{"compound": "F atom occupying a grain-boundary interstice in hcp Ru, asymmetric 70° boundary, (10 -6 -4 1)/(8 -6 -2 -9)", "system": "rank 26 among 79 sites, lowest MLIP energy first, solute density 0.99 nm⁻²", "method": "r2SCAN", "remark": "it moved off that site as it relaxed", "d_min(F-Ru) [Å]": 2.12, "net Bader charge of the F solute atom [e]": -0.73, "Voronoi atomic volume at the fluorine solute [Å3]": 12.9}